Calculated properties

| formula | space group | functional | shear modulus (Hill average) [GPa] | Young's modulus (Hill average) [GPa] | elastic constant C11 [GPa] | elastic constant C12 [GPa] | elastic constant C44 [GPa] | Poisson's ratio (Hill average) |
|---|---|---|---|---|---|---|---|---|
| half-Heusler LuNiSb | F-43m, #216 | PET-OMat-S (machine-learned potential) | 67.90 | 166.3 | 203.3 | 49.43 | 62.47 | 0.225 |